Computed values

Rh3Pt2Ga3 (space group Immm) by r2SCAN => volume per atom 14.2 Å³ per atom
Na2HfSnS4 (space group P2/m) by r2SCAN shifted to the HSE06 gap => refractive index n (λ → ∞) 2.81, optical dielectric constant 7.90, optical constant n at 589 nm 3.52, long-wavelength birefringence 0.729, optical birefringence at 589 nm 1.859, direct absorption onset at α = 1 μm⁻¹ 1.79 eV